Within r2SCAN meta-GGA, GaGeTi₆ (space group Fm3̄m) is found to have a mass per unit volume of 5.55 g/cm^3, an E_compound − E_competing phases of 52 meV atom⁻¹, an E_coh of 4.73 eV per atom and a DOS at EF of 0.78 per eV per atom.
Al₃Ir₂La (space group Cmcm) was studied in r2SCAN meta-GGA, where its mass per unit volume equals 9.06 g/cm^3, its E_compound − E_competing phases equals 11 meV atom⁻¹, its E_coh equals 5.75 eV per atom and its DOS at EF equals 0.41 per eV per atom.
TbMn4Fe8 (space group Fmm2) was studied in r2SCAN meta-GGA, where its mass per unit volume equals 7.62 g/cm^3, its E_compound − E_competing phases equals 61 meV atom⁻¹ and its DOS at EF equals 0.69 per eV per atom.
Within r2SCAN meta-GGA, F₁₂InLi₃Y₂ (space group C2/c) is found to have a mass per unit volume of 4.32 g/cm^3, an E_compound − E_competing phases of 2 meV atom⁻¹ and an E_coh of 5.13 eV per atom.
AgBi₂S₆Ta (space group Pmc2₁) was studied in r²SCAN+rVV10, where its mass per unit volume equals 6.47 g/cm^3 and its E_coh equals 4.07 eV per atom.
Within r2SCAN meta-GGA, B₄Si₃ (space group C2/m) is found to have a mass per unit volume of 2.39 g/cm^3, an E_compound − E_competing phases of 56 meV atom⁻¹, an E_coh of 5.51 eV per atom and a DOS at EF of 0.03 per eV per atom.
Ba3ScInN4 (space group P21/m) was studied in r²SCAN+rVV10, where its mass per unit volume equals 5.18 g/cm^3, its E_compound − E_competing phases equals 89 meV atom⁻¹, its E_coh equals 4.60 eV per atom and its DOS at EF equals 0.17 per eV per atom.
C₂Cr₅Se (space group P2₁) was studied in r2SCAN meta-GGA, where its mass per unit volume equals 5.87 g/cm^3, its E_compound − E_competing phases equals 82 meV atom⁻¹, its E_coh equals 4.50 eV per atom and its DOS at EF equals 0.26 per eV per atom.
AuP₅Sb₄ (space group P1) was studied in r²SCAN+rVV10, where its mass per unit volume equals 5.66 g/cm^3, its E_compound − E_competing phases equals 63 meV atom⁻¹, its E_coh equals 3.25 eV per atom and its DOS at EF equals 0.06 per eV per atom.
Within rev-vdW-DF2, In₂SSb₂ (space group R3̄m) is found to have a mass per unit volume of 4.57 g/cm^3, an E_compound − E_competing phases of 273 meV atom⁻¹ and a DOS at EF of 0.11 per eV per atom.
S (space group R3̄) was studied in rev-vdW-DF2, where its mass per unit volume equals 2.09 g/cm^3 and its E_compound − E_competing phases equals 15 meV atom⁻¹. In experiments on S (rhombic α, Fddd), the density is 2.07 g/cm³ (293 K).
Ga₂Ge₂Ta (space group Pn3̄m) was studied in r2SCAN meta-GGA, where its mass per unit volume equals 7.44 g/cm^3, its E_compound − E_competing phases equals 149 meV atom⁻¹, its E_coh equals 4.29 eV per atom and its DOS at EF equals 0.46 per eV per atom.
Within r2SCAN meta-GGA, Co3GaGe3 (space group C2) is found to have a mass per unit volume of 8.08 g/cm^3, an E_coh of 4.13 eV per atom and a DOS at EF of 0.09 per eV per atom.
NbO₅Sb (space group P1̄) (no spin) was studied in r²SCAN+rVV10, where its mass per unit volume equals 5.96 g/cm^3 and its E_coh equals 5.64 eV per atom.
Within r2SCAN meta-GGA, N₅Sc₄Y (space group R3̄m) is found to have a mass per unit volume of 4.68 g/cm^3, an E_compound − E_competing phases of 40 meV atom⁻¹ and an E_coh of 6.51 eV per atom.
Within r²SCAN+rVV10, TaVS2 (space group P63/mmc) is found to have a mass per unit volume of 8.26 g/cm^3, an E_compound − E_competing phases of 165 meV atom⁻¹, an E_coh of 5.92 eV per atom and a DOS at EF of 0.53 per eV per atom.